Calculations on a freestanding anatase-phase (I41/amd) TiO₂ nanosheet with (101) faces and 6 cation layers (2×1 cell, bare, 2 Ga on Ti sites and 1 O vacancy per 39 Å² cell, dopants in the outermost cation layer) with PBEsol on r2SCAN+rVV10 geometries (remark: not checked against measurements) yield a solution energy (taking up β-Ga2O3 and giving off rutile TiO2) of 0.609 eV per Ga and a change in vacuum-level offset upon doping (face nearer the dopants minus far face) of -0.43 eV.